First-principles data

crystal	symmetry	method	remark	result	expt.
rhombohedral AlGaInO$_{6}$Sc	R3	MACE-MPA-0 (machine-learned potential)	-	elastic stiffness coefficient c$_{44}$ 79.35 GPa; maximum zone-centre vibrational frequency of the computational cell 646.0 cm^-1; formation energy referenced to the R3 phases of ScGaAl$_{2}$O$_{6}$ and ScGaIn$_{2}$O$_{6}$ 31.67 meV per atom; Hill-averaged Poisson ratio 0.303; polycrystalline longitudinal elastic wave velocity v$_{l}$ 7.442 km/s; transverse acoustic velocity v$_{T}$ in polycrystalline form 3.959 km/s	-
MgCdZn2O4	P3m1	MACE-MPA-0 (machine-learned potential)	-	elastic stiffness coefficient c$_{44}$ 26.65 GPa; Hill-averaged Poisson ratio 0.366; polycrystalline longitudinal elastic wave velocity v$_{l}$ 5.468 km/s; transverse acoustic velocity v$_{T}$ in polycrystalline form 2.514 km/s; Debye characteristic temperature from elastic data 354.9 K	-
PbZnTe2	P63mc	PET-OMat-S+D3(BJ) (machine-learned potential)	-	elastic stiffness coefficient c$_{44}$ 5.57 GPa; Hill-averaged Poisson ratio 0.317	-
tetragonal Al$_{4}$As$_{2}$PSb	P$\bar{4}$2m	PET-OMat-S (machine-learned potential)	-	elastic stiffness coefficient c$_{44}$ 47.37 GPa; maximum zone-centre vibrational frequency of the computational cell 379.4 cm^-1; Hill-averaged Poisson ratio 0.261; Vickers hardness (empirical model) 5.507 GPa; polycrystalline longitudinal elastic wave velocity v$_{l}$ 5.681 km/s; transverse acoustic velocity v$_{T}$ in polycrystalline form 3.231 km/s	-
ScInN2	P4/mmm	PET-OMAD-S+D3(BJ) (machine-learned potential)	-	elastic stiffness coefficient c$_{44}$ 124.3 GPa; Hill-averaged Poisson ratio 0.237; polycrystalline longitudinal elastic wave velocity v$_{l}$ 7.420 km/s; transverse acoustic velocity v$_{T}$ in polycrystalline form 4.356 km/s; Debye characteristic temperature from elastic data 634.5 K	-
GeSi11	P-4m2	PET-OMat-S (machine-learned potential)	-	elastic stiffness coefficient c$_{44}$ 70.57 GPa	-
MoRu3Si4	P-6m2	PET-OMat-S (machine-learned potential)	-	elastic stiffness coefficient c$_{44}$ 125.5 GPa; maximum zone-centre vibrational frequency of the computational cell 390.2 cm^-1; formation energy referenced to the P$\bar{6}$m2 phases of RuSi and MoSi -10.29 meV per atom; Hill-averaged Poisson ratio 0.293; polycrystalline longitudinal elastic wave velocity v$_{l}$ 6.593 km/s; transverse acoustic velocity v$_{T}$ in polycrystalline form 3.567 km/s	-
rhombohedral C$_{7}$Si$_{6}$Sn	R3m	MACE-MPA-0 (machine-learned potential)	-	elastic stiffness coefficient c$_{44}$ 113.4 GPa	-
Ga3Al3P2As4	P3m1	GFN1-xTB (tight binding)	-	elastic stiffness coefficient c$_{44}$ 25.72 GPa; Hill-averaged Poisson ratio 0.281; Vickers hardness (empirical model) 4.874 GPa	-
tetragonal ordered Ga$_{0.5}$Al$_{0.5}$P	P$\bar{4}$m2	LDA	-	elastic stiffness coefficient c$_{44}$ 66.82 GPa; Hill-averaged Poisson ratio 0.254; polycrystalline longitudinal elastic wave velocity v$_{l}$ 6.934 km/s; transverse acoustic velocity v$_{T}$ in polycrystalline form 3.980 km/s; Debye characteristic temperature from elastic data 485.9 K	-
hexagonal AsFe$_{2}$I	P$\bar{6}$m2	MACE-MPA-0 (machine-learned potential)	-	elastic stiffness coefficient c$_{44}$ 14.12 GPa; Hill-averaged Poisson ratio 0.309; polycrystalline longitudinal elastic wave velocity v$_{l}$ 3.371 km/s; transverse acoustic velocity v$_{T}$ in polycrystalline form 1.773 km/s; Debye characteristic temperature from elastic data 220.2 K	-
tetragonal thallium indium telluride	I4/mcm	PET-OMat-S (machine-learned potential)	-	elastic stiffness coefficient c$_{44}$ 6.21 GPa; Hill-averaged Poisson ratio 0.310; polycrystalline longitudinal elastic wave velocity v$_{l}$ 2.026 km/s; transverse acoustic velocity v$_{T}$ in polycrystalline form 1.064 km/s; Debye characteristic temperature from elastic data 108.4 K	Debye temperature 148 K (TlSe type)
Zn2PBr	P3m1	PBE+D3(BJ)	doubtful	elastic stiffness coefficient c$_{44}$ 6.26 GPa; Hill-averaged Poisson ratio 0.354	-
rhombohedral In$_{2}$GaAlO$_{6}$ (indium gallium aluminum oxide)	R3, no. 146	MACE-MPA-0 (machine-learned potential)	-	elastic stiffness coefficient c$_{44}$ 72.90 GPa; maximum zone-centre vibrational frequency of the computational cell 628.1 cm^-1; formation energy referenced to the R3 phases of In$_{3}$AlO$_{6}$ and Ga$_{3}$AlO$_{6}$ 9.035 meV per atom; Hill-averaged Poisson ratio 0.291; polycrystalline longitudinal elastic wave velocity v$_{l}$ 6.582 km/s; transverse acoustic velocity v$_{T}$ in polycrystalline form 3.571 km/s	-
rhombohedral Al$_{6}$O$_{12}$W	R$\bar{3}$	MACE-MPA-0 (machine-learned potential)	-	elastic stiffness coefficient c$_{44}$ 134.9 GPa; maximum zone-centre vibrational frequency of the computational cell 843.9 cm^-1; Hill-averaged Poisson ratio 0.286; polycrystalline longitudinal elastic wave velocity v$_{l}$ 8.360 km/s; transverse acoustic velocity v$_{T}$ in polycrystalline form 4.576 km/s; Debye characteristic temperature from elastic data 721.3 K	-
rhombohedral C$_{3}$Hf$_{2}$NTi$_{2}$	R$\bar{3}$m	PET-OMAD-S (machine-learned potential)	-	elastic stiffness coefficient c$_{44}$ 189.8 GPa	-